PBEsol predicts that Ru₃Ga₄ (space group C2/m) (biaxial ε_∥ = +0.5%, (100) plane) has a maximum distance from Ga to its first-shell neighbors of 2.895 Å and an out-of-plane strain normal to (100) of -0.717 %.
LDA gives TiNbGa₂ (space group Pmmm) (biaxial ε_∥ = -0.75%, (001) plane) a maximum distance from Ga to its first-shell neighbors of 2.855 Å and an out-of-plane strain normal to (001) of 0.552 %.
PBEsol predicts that InGa3N4 (space group Cm) (+3% biaxial strain in the (100) plane) has a maximum distance from Ga to its first-shell neighbors of 2.063 Å and an out-of-plane strain normal to (100) of -1.702 %.
PBE predicts that TlGaSe2 (space group I222) (+2% uniaxial strain along [010]) has a maximum distance from Ga to its first-shell neighbors of 4.061 Å and an avg. transverse strain ε_T of -0.591 %.
r2SCAN+D3(BJ) gives GaB₇N₈ (space group Imm2) (at 1 GPa) a maximum distance from Ga to its first-shell neighbors of 1.654 Å and a volumetric strain of -2.644 %.
r2SCAN gives Ca₅Ga₂As₆ (space group Pbam) (at 1 GPa) a maximum distance from Ga to its first-shell neighbors of 2.671 Å and a volumetric strain of -1.787 %.
PBE predicts that Ag2Co2AlGaO6 (space group Pmm2) (remark: not the ground state) has a maximum distance from Ga to its first-shell neighbors of 1.966 Å.
PBEsol predicts that GaAl₃As₄ (space group Amm2) (-3% [100] uniaxial strain) has a maximum distance from Ga to its first-shell neighbors of 2.453 Å and an avg. transverse strain ε_T of 0.742 %.
PBE gives InGaS3 (space group C2/m) (-1% biaxial strain in the (100) plane) a maximum distance from Ga to its first-shell neighbors of 2.334 Å and an out-of-plane strain normal to (100) of 2.269 %.
PBEsol gives GaAlO3 (space group Cm) (+1% biaxial strain in the (100) plane) a maximum distance from Ga to its first-shell neighbors of 2.062 Å and an out-of-plane strain normal to (100) of -1.173 %.
PBEsol gives Sc₃InGa₂N₆ (space group Cm) (biaxial ε_∥ = -1.5%, (001) plane) a maximum distance from Ga to its first-shell neighbors of 2.253 Å and an out-of-plane strain normal to (001) of 1.639 %.
LDA gives GaAlSb2 (space group Cm) (+1.6% uniaxial strain along [001]) a maximum distance from Ga to its first-shell neighbors of 2.645 Å and an avg. transverse strain ε_T of -0.464 %.
r2SCAN predicts that In₃GaN₄ (space group Pm) (+1% [010] uniaxial strain) has a maximum distance from Ga to its first-shell neighbors of 2.043 Å and an avg. transverse strain ε_T of -0.293 %.
PBE predicts that CaGa₄O₇ (space group C2/c) (-2% [001] uniaxial strain) has a maximum distance from Ga to its first-shell neighbors of 1.910 Å and an avg. transverse strain ε_T of 0.577 %.
PBEsol predicts that Cu₄In₃GaO₈ (space group P2/m) (+1% [100] uniaxial strain) has a maximum distance from Ga to its first-shell neighbors of 2.066 Å and an avg. transverse strain ε_T of -0.259 %.
r2SCAN gives Ga2Al2SnO8 (space group C2/m) (+1% biaxial strain in the (100) plane) a maximum distance from Ga to its first-shell neighbors of 2.088 Å and an out-of-plane strain normal to (100) of -1.131 %.